Compound, Space group, System, Theory, Remark, Result
(11-20) trigonal ZnCd2SSe2 surface, P3m1, 8.3 Å film, r²SCAN, -, calculated Eg (direct) 2.063 eV
(11-20) hexagonal LiKS surface, P63/mmc, 8.3 Å film, HSE06, -, electron affinity (EA) 1.49 eV
rhombohedral GaCr3Zn2Se8, R-3m, "neutral interstitial Ga (Ga_i), 28-atom cell, from the pure elements", MACE-MPA-0 (machine-learned potential), not the ground state, E_form 0.96 eV
orthorhombic Zn9Ni2Hf3, Immm, -, GGA-PBEsol, -, average volume per atom 14.7 Å^3/atom
orthorhombic BiSF, Pnma, -, rVV10, -, calculated largest gap near EF 1.811 eV; calculated electronic gap between occupied and empty levels 1.811 eV
hexagonal Sn3Ir2Ti3, P-62m, "Hf at the Ti position (Hf_Ti), 1 in 9", r²SCAN, -, electronic density of states near the Fermi level (within about 0.4 eV) 0.673 states/eV per atom
triclinic FeCl3, P1, "Te at the Cl position (Te_Cl) (site 3 of 6), 1 in 24", BEEF-vdW, -, calculated largest gap near EF 0.484 eV; calculated electronic gap between occupied and empty levels 0.108 eV
monoclinic Sn5CdO6, Pm, -, r2SCAN+D3(BJ), -, electronic density of states near the Fermi level (within about 0.4 eV) 0.087 states/eV per atom